Calculated properties

crystal	symmetry	method	remark	highest zone-center phonon [cm⁻¹]
CsNaOsO4	I-4	hybrid DFT (HSE06)	without LO-TO splitting	930